AM05 gives a neutral C vacancy (site 2 of 3) in Si5C3Ge2 in P3m1 (30-atom cell, from the pure elements) (remark: doubtful: it includes the strain energy of another functional's geometry) a formation energy of -1.6 eV. DFT-PBEsol predicts that a neutral Al-site vacancy in CuPt-ordered In₀.₅Al₀.₅P in R3m (28-site supercell, all Δμ = 0 relative to the elemental phases) has a formation energy of 3.7 eV. LAK gives a neutral Y vacancy in YIn3N4 in Pm-3m (32-atom cell, from the pure elements) (remark: doubtful: it includes the strain energy of another functional's geometry) a formation energy of 9.7 eV. DFT-PBEsol gives a neutral Ti vacancy (site 1 of 2) in BaSr2Ti3O9 in P4/mmm (30-atom cell, from the pure elements) (remark: doubtful: the cell's symmetry or starting geometry may have kept it from a lower structure) a formation energy of 15.2 eV. PET-OMat-S (machine-learned potential) predicts that a neutral Se vacancy (site 3 of 4) in a sheet of GeSb2Se4 (28-atom cell, from the pure elements) (remark: doubtful: it includes the strain energy of another functional's geometry) has a formation energy of 1.6 eV. DFT-PBE gives a neutral C interstitial in graphite (carbon) in P6₃/mmc (36-site supercell, all Δμ = 0 relative to the elemental phases) (remark: doubtful: it includes the strain energy of another functional's geometry) a formation energy of 7.5 eV. DFT-PBEsol gives a neutral Ti-site vacancy in Hf₂Zr₃TiN₆ (hafnium zirconium titanium nitride) in P3m1 (48-site supercell, all Δμ = 0 relative to the elemental phases) a formation energy of 3.5 eV. LAK gives neutral antisite Si on the Ge sublattice in ordered MgGe₀.₅Si₀.₅N₂ in Pc (32-site supercell, all Δμ = 0 relative to the elemental phases) (remark: doubtful: it includes the strain energy of another functional's geometry) a formation energy of -2.3 eV. DFT-PBEsol predicts that a neutral Cd vacancy (site 1 of 2) in Li4Cd2SiGeO8 in Pm (32-atom cell, from the pure elements) has a formation energy of 5.3 eV. DFT (LDA) gives a neutral Ge-site vacancy (site 3 of 4) in GeSi₂ in P3m1 (Ge-rich case, periodic cell with 48 atoms) (remark: doubtful) a formation energy of 3.1 eV. DFT-PBE predicts that a neutral Hg-site vacancy in Mg-Hg compound MgHg₂ in I4/mmm (Hg-rich case, periodic cell with 27 atoms) has a formation energy of 0.3 eV. PBE+D3(BJ) gives a neutral Li interstitial in W3MoS8 in Pmm2 (24-atom cell, from the pure elements) a formation energy of -0.5 eV. DFT (LDA) predicts that neutral antisite Si on the C sublattice in 3C-silicon carbide (Si-rich case, periodic cell with 54 atoms) has a formation energy of 3.9 eV. revPBE gives a neutral Zn-site vacancy in zinc sulphide in P4₂/mnm (S-rich case, periodic cell with 32 atoms) (remark: doubtful: it includes the strain energy of another functional's geometry) a formation energy of 2.2 eV. revPBE+D3 gives neutral antisite Bi on the Sb sublattice in BiSbSe₂Te in R3m (35-site supercell, all Δμ = 0 relative to the elemental phases) (remark: doubtful: it includes the strain energy of another functional's geometry) a formation energy of -0.3 eV. BLYP predicts that a neutral Bi-site vacancy in beta-silver bismuth selenide (28-site supercell, all Δμ = 0 relative to the elemental phases) (remark: doubtful: it includes the strain energy of another functional's geometry) has a formation energy of 0.8 eV. r2SCAN+SOC predicts that a neutral H interstitial defect in A15 Nb₃Ga (Nb-rich case, periodic cell with 32 atoms) (remark: doubtful: it includes the strain energy of another functional's geometry) has a formation energy of -0.3 eV. MACE-MPA-0 (machine-learned potential) predicts that a neutral O-site vacancy (4-fold site) in ordered Mg₀.₅Zn₀.₅GeO₃ in R3 (40-site supercell, all Δμ = 0 relative to the elemental phases) has a formation energy of 4.8 eV. DFT-r2SCAN predicts that neutral antisite Ti on the Mo sublattice (site 3 of 3) in TiMo₃CN₃ in P3m1 (32-site supercell, all Δμ = 0 relative to the elemental phases) has a formation energy of -2.0 eV. MACE-MPA-0 (machine-learned potential) predicts that a neutral Mo vacancy (next to 6 Se) in Mo2SSe3 in P3m1 (under -1% of biaxial strain in the (0001) plane, 24-atom cell, from the pure elements) (remark: doubtful: it includes the strain energy of another functional's geometry) has a formation energy of 3.7 eV. DFT-PBE gives neutral antisite Ge on the C sublattice in Ge₂SiC in P3m1 (36-site supercell, all Δμ = 0 relative to the elemental phases) a formation energy of -1.6 eV. PET-OMat-S (machine-learned potential) predicts that a neutral W-site vacancy in NbWS₂Se₂ in P3m1 (24-site supercell, all Δμ = 0 relative to the elemental phases) (remark: doubtful: it includes the strain energy of another functional's geometry) has a formation energy of 4.8 eV. rev-vdW-DF2 gives a neutral Ru interstitial in YRu₂Si₂ (yttrium ruthenium silicide) in I4/mmm (25-site supercell, all Δμ = 0 relative to the elemental phases) (remark: doubtful: it includes the strain energy of another functional's geometry) a formation energy of 3.0 eV. DFT (LDA) predicts that neutral antisite Ge on the Si sublattice in ordered Ge₁.₅Si₁.₅N₄ in R3 (28-site supercell, all Δμ = 0 relative to the elemental phases) (remark: doubtful: it includes the strain energy of another functional's geometry) has a formation energy of 2.1 eV. DFT-PBE predicts that a neutral Zn vacancy in Mg3ZnS4 in Cmmm (32-atom cell, from the pure elements) (remark: doubtful: it includes the strain energy of another functional's geometry) has a formation energy of 3.4 eV. DFT-PBEsol gives a neutral Se vacancy (next to 3 Ti) in a sheet of Ti3SnSe8 (36-atom cell, from the pure elements) a formation energy of 1.0 eV. DFT-r2SCAN gives a neutral Zr vacancy in ZrNbN2 in P-6m2 (36-atom cell, from the pure elements) a formation energy of 1.8 eV. PBE+D3(BJ) gives a neutral Nb interstitial in PdTaNbS₆ (palladium tantalum niobium sulfide) in Cm (27-site supercell, all Δμ = 0 relative to the elemental phases) a formation energy of -0.9 eV. SevenNet-0 (machine-learned potential) predicts that a neutral Co vacancy (next to 8 Co and 4 Pt) in FeCo6Pt in P4/mmm (32-atom cell, from the pure elements) has a formation energy of 0.6 eV. SevenNet-l3i5 (machine-learned potential) predicts that a neutral Ta vacancy in TaSnS2 in P63/mmc (32-atom cell, from the pure elements) has a formation energy of 3.9 eV. DFT-PBE gives a neutral Se-site vacancy (site 3 of 3) in ordered Sb₂Te₁.₅Se₁.₅ in P1 (30-site supercell, all Δμ = 0 relative to the elemental phases) (remark: doubtful: it includes the strain energy of another functional's geometry) a formation energy of 1.5 eV. MACE-MPA-0 (machine-learned potential) predicts that neutral antisite Se on the Te sublattice in ordered PdTe₀.₅Se₁.₅ in Pc (24-site supercell, all Δμ = 0 relative to the elemental phases) (remark: doubtful: it includes the strain energy of another functional's geometry) has a formation energy of 0.0 eV.